First-principles data

optB88-vdW//rev-vdW-DF2 run on CH3CH* → CH3C* + H* on Rh(111) (remark: not checked against measurements) finished: reaction energy with each species adsorbed separately = -0.76 eV
r²SCAN+rVV10 run on tetragonal (P42/nmc) Hf0.5Zr0.5O2 with Sc on 6.25% of the cation sites and compensating vacancies on 1.56% of the O sites, clamped to the polar phase's (001) plane at -1% biaxial strain, in its own lowest orientation, one quasi-random Hf15Zr15Sc2O63 cell finished: average QTAIM atomic charge of Sc = 2.13 e, average QTAIM atomic charge of Hf = 2.73 e, average QTAIM atomic charge of Zr = 2.70 e, average QTAIM atomic charge of O = -1.36 e